Computed values

* Ba<sub>3</sub>Zn<sub>2</sub>Ga<sub>4</sub> (P-6m2, No. 187): r²SCAN magnetisation 0.006 T, spin polarisation at Fermi level -16 %
* Cs<sub>2</sub>NaAmI<sub>6</sub> (Fm-3m, No. 225): r²SCAN+rVV10 magnetisation 0.15 T
* NiRhCu<sub>3</sub> (Cc, No. 9): r²SCAN magnetisation 0.15 T, spin polarisation at Fermi level -28 %
* TiPO<sub>4</sub> (titanium(III) phosphate) (Pnma, No. 62): r²SCAN+U magnetisation 0.16 T
* Bi<sub>2</sub>MnF<sub>11</sub> (C2/c, No. 15): r²SCAN+U magnetisation 0.17 T, spin polarisation at Fermi level -1 %
* RbNp<sub>2</sub>Cl<sub>8</sub> (P-1, No. 2): r²SCAN+rVV10 magnetisation 0.29 T, spin polarisation at Fermi level 100 %
* MnCr2VO8 (Cmmm): r²SCAN+U magnetisation 0.20 T, spin polarisation at Fermi level 100 %
* LuNi<sub>2</sub>O<sub>4</sub> (Fd-3m, No. 227): r²SCAN+U magnetisation 0.44 T, spin polarisation at Fermi level 100 %
* YNi<sub>4</sub>Pt (F-43m, No. 216): r²SCAN magnetisation 0.29 T, spin polarisation at Fermi level -67 %
* RbNi<sub>3</sub>(CO<sub>3</sub>)<sub>4</sub> (R32, No. 155): r²SCAN+U magnetisation 0.27 T, spin polarisation at Fermi level 100 %
* Mn<sub>5</sub>Co<sub>6</sub>As (Immm, No. 71): r²SCAN magnetisation 1.85 T, spin polarisation at Fermi level 100 %
* C<sub>10</sub>H<sub>10</sub>FeN<sub>4</sub>O<sub>10</sub> (P-1, No. 2): r²SCAN+rVV10 magnetisation 0.14 T
* Pd<sub>3</sub>Pt<sub>5</sub> (P4/mmm, No. 123): r²SCAN magnetisation 0.23 T, spin polarisation at Fermi level -24 %
* KCdCo2Br8 (P1): r²SCAN+U+rVV10 magnetisation 0.20 T, spin polarisation at Fermi level 48 %
* TiV5Sn2 (P-4m2): r²SCAN magnetisation 0.076 T, spin polarisation at Fermi level -58 %
* LiPuS<sub>2</sub> (R-3m, No. 166): r²SCAN magnetisation 0.68 T
* KSrZn<sub>2</sub>F<sub>8</sub> (I-4, No. 82): r²SCAN magnetisation 0.064 T, spin polarisation at Fermi level -100 %
* Na<sub>3</sub>U<sub>3</sub>SnS<sub>8</sub> (R-3m, No. 166): r²SCAN magnetisation 0.22 T, spin polarisation at Fermi level 100 %
* Pa3Cu2Si4 (C2/m): r²SCAN magnetisation 0.11 T, spin polarisation at Fermi level 16 %
* CsAg2P6O18 (C2/m): r²SCAN magnetisation 0.029 T, spin polarisation at Fermi level 100 %
* Mn<sub>2</sub>Co<sub>2</sub>IrPdAl<sub>2</sub> (P-4m2, No. 115): r²SCAN magnetisation 1.04 T, spin polarisation at Fermi level 42 %
* VSI (P21/m): r²SCAN+rVV10 magnetisation 0.30 T, spin polarisation at Fermi level 100 %
* SrCa<sub>3</sub>Ru<sub>2</sub>O<sub>8</sub> (Iba2, No. 45): r²SCAN magnetisation 0.26 T, spin polarisation at Fermi level -100 %
* Eu(H<sub>2</sub>PO<sub>4</sub>)<sub>2</sub>·H<sub>2</sub>O (P-1, No. 2): r²SCAN+rVV10 magnetisation 0.41 T
* GeKPuSe4 (P21): r²SCAN+rVV10 magnetisation 0.29 T
* Ba<sub>3</sub>Ga<sub>3</sub>Si (Imm2, No. 44): r²SCAN magnetisation 0.019 T, spin polarisation at Fermi level -12 %
* KBaVCl6 (P-31c): r²SCAN+U+rVV10 magnetisation 0.087 T
* BaSr<sub>2</sub>Np<sub>3</sub>N<sub>8</sub> (R3m, No. 160): r²SCAN magnetisation 0.046 T
* AgNiPd<sub>2</sub>O<sub>6</sub> (C2/m, No. 12): r²SCAN+U magnetisation 0.089 T, spin polarisation at Fermi level 100 %
* Ba<sub>4</sub>La<sub>4</sub>Cu<sub>4</sub>O<sub>9</sub>(BO<sub>3</sub>)<sub>3</sub> (Pmm2, No. 25): r²SCAN magnetisation 0.004 T, spin polarisation at Fermi level -19 %
* MgNiCoF6 (P-31c): r²SCAN+U magnetisation 0.12 T
* Ba2LaPdO6 (Fm-3m): r²SCAN magnetisation 0.074 T, spin polarisation at Fermi level -99 %